Formula; Space group; Case; Functional; Remark; Result
gaseous SiH3OCH3; -; 10 Pa diluted in 100 Pa N2; unimolecular rate theory on r²SCAN-D4//PBE0-D3(BJ); the same calculation in ωB97M-V missed its lab check on main-group rates; "log10 of the total first-order rate constant for one-step unimolecular decomposition, in s⁻¹, at 100 °C -21.4; log10 of the total first-order rate constant for one-step unimolecular decomposition, in s⁻¹, at 200 °C -14.0; log10 of the total first-order rate constant for one-step unimolecular decomposition, in s⁻¹, at 300 °C -9.2; log10 of the total first-order rate constant for one-step unimolecular decomposition, in s⁻¹, at 400 °C -5.8; temperature where the summed rate of all one-step unimolecular decomposition channels equals 0.01 s⁻¹ 560 °C"
InGaZnO4 (amorphous, low density, 4.75 g/cm³); -; O atom (bonded to 3 In and 1 Zn at 1.99 to 2.19 Å), sample 6, generated by quenching, no defect introduced; HSE06 on r²SCAN geometries; "such values missed their lab check; a learned potential made the glass"; ¹⁷O quadrupole coupling constant (C_Q) 2.80 MHz
loss of NH3 from Ru(CO)4(NH3) to give Ru(CO)4 in the gas phase; -; -; ωB97M-V//ωB97X-D3(BJ); not checked against measurements; bond cleavage energy at 0 K 0.89 eV
Os; P63/mmc; free-standing 1.65 nm diameter [10-10] nanowire, 72 atoms per repeat, 300 K, current along the wire; RPBE on rescaled r²SCAN geometries; "not checked against measurements; the k-mesh may miscount a channel"; "ballistic conductance G_b 12.7 G₀; Sharvin conductance per unit cross section G_Sh/A 0.454 ×10¹⁵ S/m²; ballistic conductance per area normalized to the bulk value 0.406; σ/σ_bulk (same constant τ) 0.0946"
FeI2⁺ → I⁺ + FeI in the gas phase; -; -; ωB97M-V//ωB97X-D3(BJ); "not checked against measurements; includes a large, rough spin-orbit shift; unsure, as CCSD(T) disagrees; a ground state's spin is unsure"; 0 K dissociation energy 4.20 eV
surface reaction NiCl2* + Si* → NiCl* + SiCl* on the Si-terminated NiSi2(111) surface; -; -; RPBE//rev-vdW-DF2; this method puts whole depositions too far uphill; energy change of the surface reaction, each species adsorbed on its own -0.42 eV
gaseous InCl2(NEtMe); -; name: dichloro(ethylmethylamido)indium; r²SCAN-D4//ωB97X-D3(BJ); "not checked against measurements; the ion is at best metastable"; adiabatic IP 7.72 eV
the gas-phase dissociation AlH2(SiH3) → AlH(SiH3) + H; -; -; ωB97M-V//ωB97X-D3(BJ); not checked against measurements; bond cleavage energy at 0 K 3.54 eV
gaseous CH3CHF2; -; name: 1,1-difluoroethane; ωB97X-D3(BJ); -; "Hirshfeld charge of the CH3 group 0.05 e; Hirshfeld charge of the CH group 0.17 e; Hirshfeld atomic charge of each F -0.11 e"
bare molybdenum(110); -; "MoO2Cl2 adsorbed on a full inhibitor layer of CF3COOH (bound by CF3COOH → C2OF3* + O* + ½ H2; 3.9 per nm²), less one molecule per cell,, 1.54 nm² surface unit cell"; transition-state theory on rev-vdW-DF2//r²SCAN+rVV10; "not checked against measurements; with estimated vibrations"; "Arrhenius activation energy for molecular desorption (400 °C) 1.76 eV; log10(k_des/s⁻¹) for molecular desorption at 250 °C 1.2; log10(k_des/s⁻¹) for molecular desorption at 400 °C 5.0; log10(k_des/s⁻¹) for molecular desorption at 550 °C 7.4"
dissociation of adsorbed MoI4 into adsorbed MoI3 and I on Mo/Si-terminated tetragonal MoSi2(110); -; -; harmonic transition-state theory on optB88-vdW//rev-vdW-DF2; "the same calculation in rev-vdW-DF2 missed its lab check on barriers; the saddle has no imaginary mode on a rigid slab"; "log10(k_1/s⁻¹), forward step, T = 200 °C 8.1; log10(k_1/s⁻¹), forward step, T = 300 °C 8.9; log10(k_1/s⁻¹), forward step, T = 400 °C 9.5; 300 °C reverse rate constant per site at unit coverages, log10(k/s⁻¹) 10.6; log10 of the reactive sticking coefficient at 300 °C 0.0"
an isolated pair of neutral Sb and Pt atoms; -; lowest electronic state found, relative to the separate atoms; scalar-relativistic LDA; "not checked against measurements; lacks spin-orbit coupling, which matters here"; "two-body interaction energy at 1.2 Å separation 129.2 eV; two-body interaction energy at 1.3 Å separation 81.64 eV; two-body interaction energy at 1.4 Å separation 50.61 eV; two-body interaction energy at 1.5 Å separation 30.08 eV; two-body interaction energy at 1.6 Å separation 16.78 eV; two-body interaction energy at 1.8 Å separation 2.682 eV"
electron-attachment-induced cleavage of vapor-phase SnI3 into neutral SnI2 and the atomic iodine anion; -; -; r²SCAN-D4//ωB97X-D3(BJ); not checked against measurements; thermodynamic threshold (T = 0 K) -1.83 eV
Al3Ti; I4/mmm; D022 structure; PBEsol on rescaled r²SCAN geometries; not checked against measurements; bulk Sharvin conductance per unit area in the [1-1-1] direction at 300 K 0.514 ×10¹⁵ S/m²
wurtzite GaN with 4.17% Mg and 4.17% Si on the cation sublattice; -; σ = 0, single SQS configuration, Ga44Mg2Si2N48; r²SCAN+rVV10; -; "effective number of nearest neighbors of Ga 4.0; mean interatomic distance from Ga to its bonded neighbors 1.943 angstrom; effective number of nearest neighbors of Mg 4.0; mean interatomic distance from Mg to its bonded neighbors 2.034 angstrom; effective number of nearest neighbors of Si 4.0; mean interatomic distance from Si to its bonded neighbors 1.776 angstrom"
InF3(01-12); -; reaction In* + 3 F* + 2 HCOOH(g) → In vacancy + InF(HCOO)2(g) + 2 HF(g) at a top In atom (originally bonded to 6 F), 1.17 nm² cell; rev-vdW-DF2//r²SCAN+rVV10; r2SCAN+rVV10 missed its lab check on which materials etch; overall reaction energy, normalised to the number of atoms removed 3.33 eV
non-crystalline In–Ga–Zn oxide with [In]:[Ga]:[Zn] = 3:1:1; -; "In atom (neighbours O at 2.06, 2.08, 2.12, 2.12 and 2.62 Å; nearest metal Zn at 3.00 Å; 2.59 Å from the defect) at an O vacancy (charge +2; the missing O was bonded to 2 In and 1 Zn; nearest metals In at 2.6 Å, In at 2.6 Å, Zn at 2.9 Å, Ga at 3.1 Å and In at 3.5 Å)"; LAK ΔSCF on r²SCAN geometries; "not checked against measurements; a learned potential made the glass; includes a lasting rearrangement of the glass; without the cell's charged background, about 0.2 eV higher per unit of positive charge"; core-electron binding energy shift ΔCEBE of In 3d from the In mean in the defect-free film 0.04 eV
initially bare MgO(100), after adsorbing 2.8 HCl per nm²; -; 1.41 nm² cell; r²SCAN+rVV10; "a rebuilt layer, which a real surface needn't reach; from a provisional projection"; "mean ICOHP per H-O bond, added H with 1 O neighbors -9.36 eV; mean BO(H–O) by ICOBI, added H bonded to 1 O 0.75"
Ti(NMe2)4 adsorbed on β-Si3N4(0001) with 6.0 OH and 6.0 NH per nm²; -; coverage 0.67 per nm², reacted: TiC8H25N4 (with H from the surface, on O); RPBE-D3//r²SCAN+rVV10; "not checked against measurements; the surface is metastable, as it has a lower form; other products may be lower"; adsorption energy with surface reaction, referenced to the gas-phase molecule (exothermic negative) -1.50 eV
bare cubic TaN(100), distorted; -; "O atom (bonded to C, and to Ta of the surface; accepting an H bond from O) of intact adsorbed acetylacetone (enol), coverage 0.65 per nm²"; r²SCAN ΔSCF on r²SCAN+rVV10 geometries; "not checked against measurements; the thin slab distorts; the surface is metastable, as it has a lower form; the slab is probably too thin, so it may be 0.4 eV off; at best metastable, as a reacted form is lower"; "core-level O 1s binding-energy shift (relative to O bonded to C in gaseous Hacac, after adding the adsorbate-free surface's work function) -2.13 eV; initial-state part of the O 1s shift (relative to O bonded to C in gaseous Hacac, after adding the adsorbate-free surface's work function) 0.27 eV; final-state (screening) part of the O 1s shift (relative to O bonded to C in gaseous Hacac, after adding the adsorbate-free surface's work function) -2.40 eV"
the gas-phase dissociative ionization e⁻ + ZnMe(CH2Ph) → ZnMe⁺ + CH2Ph + 2 e⁻; -; -; PBE0-D3(BJ)//ωB97X-D3(BJ); not checked against measurements; thermodynamic threshold (T = 0 K) 9.80 eV
near-interfacial V_O in an amorphous Al2O3/In3GaZn2O8 bilayer, both layers amorphous; -; 5.2 Å into the amorphous Al2O3 from interface 1, total charge +2, reaction: H in the O vacancy + H on a nearby anion → the vacancy + H2; r²SCAN + harmonic transition-state theory; "one path at one site in one model; may include a change elsewhere in the stack; only H's modes are counted; no tunnelling; not checked against measurements"; "KIE (k_H/k_D) of the forward reaction at 125 °C 3.4; KIE (k_H/k_D) of the forward reaction at 400 °C 2.3; H/D KIE for the reverse step at 125 °C 1.9; H/D KIE for the reverse step at 400 °C 1.9"
ZrCoP; Pnma, no. 62; r2SCAN cell and atomic positions, with c > a > b; r²SCAN + Boltzmann transport with a constant relaxation time; this method missed its lab check on Hall coefficients for a constant mean free path; "295 K ordinary Hall coeff. (low field, B along a, − for electrons, + for holes) -169 ×10⁻¹⁰ m³/C; ordinary low-field Hall coefficient R_H for B ∥ b at 295 K (negative for electrons) 10.7 ×10⁻¹⁰ m³/C; ordinary weak-field Hall coefficient at 295 K with the field along the c axis (negative for electron-like carriers) 107 ×10⁻¹⁰ m³/C; orientation-averaged normal Hall coefficient at 295 K (low field, negative for n-type conduction) -17.3 ×10⁻¹⁰ m³/C"
CrB-type SrSi; -; geometry optimized at the r²SCAN level, axis convention c < a < b; DFT (r2SCAN); -; Fermi velocity averaged over the Fermi surface 4.75 ×10⁵ m/s